DFT results

interstitial oxygen near the SiO$_2$-on-Si$_{0.75}$Ge$_{0.25}$(001) interface, Si$_{0.75}$Ge$_{0.25}$ strained to Si, a-SiO$_2$, 1.9 Å from interface 1, bonding 1 Ge + 2 Si (charge +1) / 2 Si (charge -2) by HISS (remark: one site in one model; shallow levels aren't counted) → q (E$_{VBM}$ ≤ E$_F$ ≤ E$_{CBM}$, Si$_{0.75}$Ge$_{0.25}$) 0.00 e